First-principles data

| Compound | Symmetry | System | Functional | Remark | Result |
|---|---|---|---|---|---|
| PbSe2 | Pa-3 | small hole polaron | r2SCAN+rVV10 | no self-trapped carrier was found | trapping energy 0.00 eV |
| CaxSr1−xSnO3 (x = 0.75) | Pnma | randomly substituted solid solution | r²SCAN | - | volume 12.6 Å³/atom |